ordered SrPt₂Sn₀.₅Ge₀.₅Si in P4̄m2 (pressure: 4 GPa) was studied in TASK, where its mean density of states in a window of roughly ±0.2 eV centred on E_F equals 0.347 states/eV per atom.
TiSe₂ in R3̄m was studied in rev-vdW-DF2, where its mean density of states in a window of roughly ±0.2 eV centred on E_F equals 0.327 states/eV per atom.
Within rev-vdW-DF2, Sb₂CuTe₄ in P3m1 is found to have a mean density of states in a window of roughly ±0.2 eV centred on E_F of 0.483 states/eV per atom.
CaInSeS in R3m was studied in LDA, where its mean density of states in a window of roughly ±0.2 eV centred on E_F equals 0.672 states/eV per atom and its average band velocity magnitude at E_F equals 2.500 10⁵ m/s.
Hf₅ScRh₄ in P4/mmm was studied in PBEsol, where its mean density of states in a window of roughly ±0.2 eV centred on E_F equals 0.948 states/eV per atom.
ordered Hf₀.₅Zr₀.₅S₀.₅Te₀.₅Se in Pm (-0.75% (100) biaxial strain) was studied in LDA, where its mean density of states in a window of roughly ±0.2 eV centred on E_F equals 0.132 states/eV per atom.
BaYCu2Sn2 in P-3m1 was studied in r²SCAN, where its mean density of states in a window of roughly ±0.2 eV centred on E_F equals 0.422 states/eV per atom.
Fe2B3 in Cmcm was studied in PBEsol, where its mean density of states in a window of roughly ±0.2 eV centred on E_F equals 0.666 states/eV per atom, its spin polarization around the Fermi energy equals -48.46 %, its Hill shear modulus equals 129.7 GPa, its E_Hill equals 338.2 GPa, its largest local magnetic moment (spin contribution) equals 1.117 μ_B and its ν_H equals 0.304.
Within vdW-DF-cx, La₅Ag₄Cd in P4/mmm is found to have a mean density of states in a window of roughly ±0.2 eV centred on E_F of 1.152 states/eV per atom.
NbS in P6̄m2 (+2.25% (0001) biaxial strain) was studied in rSCAN, where its mean density of states in a window of roughly ±0.2 eV centred on E_F equals 0.654 states/eV per atom and its average band velocity magnitude at E_F equals 5.332 10⁵ m/s.
Within TASK, Hf₄MgC₂As in P6̄m2 (uniaxially strained by -0.8% along [0001]) is found to have a mean density of states in a window of roughly ±0.2 eV centred on E_F of 0.451 states/eV per atom.
Within WC, Ti₂CoCuAl₄ in R3̄m is found to have a mean density of states in a window of roughly ±0.2 eV centred on E_F of 0.826 states/eV per atom.
Within PBEsol, Sr₅Pd in P4/mmm is found to have a mean density of states in a window of roughly ±0.2 eV centred on E_F of 0.905 states/eV per atom, a Hill shear modulus of 8.68 GPa, an E_Hill of 22.46 GPa, a second-order elastic constant C11 of 46.59 GPa, a second-order elastic constant C12 of -0.43 GPa and a second-order elastic constant C13 of 10.43 GPa.
Within MVS, La₃CoGa₅ in P6̄2m is found to have a mean density of states in a window of roughly ±0.2 eV centred on E_F of 0.583 states/eV per atom.
Fe₂Ni in P3̄m1 was studied in r²SCAN, where its mean density of states in a window of roughly ±0.2 eV centred on E_F equals 1.048 states/eV per atom, its spin polarization around the Fermi energy equals -71.73 % and its largest local magnetic moment (spin contribution) equals 3.085 μ_B.
Mo2As3 in C2/m (+2% uniaxial strain along [001], other dimensions held) was studied in PBEsol, where its mean density of states in a window of roughly ±0.2 eV centred on E_F equals 0.408 states/eV per atom, its energy difference ΔE with respect to the unstrained lattice equals 5.498 meV/atom and its σ_uniaxial (tensile > 0) equals 5.062 GPa.
LaMgAl4 in F-43m was studied in HSE06, where its mean density of states in a window of roughly ±0.2 eV centred on E_F equals 0.776 states/eV per atom.
Within AM05, Ta₈Ge in I4/mmm (lattice parameters set to Ta₈In values) is found to have a mean density of states in a window of roughly ±0.2 eV centred on E_F of 1.005 states/eV per atom.
Within PBEsol, ordered HgBeS₁.₅Te₀.₅ in P4mm is found to have a mean density of states in a window of roughly ±0.2 eV centred on E_F of 0.274 states/eV per atom.
Within HSE06, Cu₃Ag in Pm3̄m (lattice parameters set to Pt₃Ag values) is found to have a mean density of states in a window of roughly ±0.2 eV centred on E_F of 0.290 states/eV per atom and an average band velocity magnitude at E_F of 11.56 10⁵ m/s.
Within HSE12, TiAg₈ in I4/mmm is found to have a mean density of states in a window of roughly ±0.2 eV centred on E_F of 0.396 states/eV per atom, a spin polarization around the Fermi energy of 24.81 % and a largest local magnetic moment (spin contribution) of 1.588 μ_B.
AgRh7 in R-3m was studied in r²SCAN, where its mean density of states in a window of roughly ±0.2 eV centred on E_F equals 1.201 states/eV per atom.
Ta2N in P-31m (-0.75% biaxial strain in the (0001) plane) was studied in LDA, where its mean density of states in a window of roughly ±0.2 eV centred on E_F equals 0.343 states/eV per atom, its energy difference ΔE with respect to the unstrained lattice equals 2.160 meV/atom and its mean in-plane normal stress in the tension-positive convention equals -3.669 GPa.
Within LDA, Mg₂HfPb in P4/mmm is found to have a mean density of states in a window of roughly ±0.2 eV centred on E_F of 0.468 states/eV per atom and an average band velocity magnitude at E_F of 5.873 10⁵ m/s.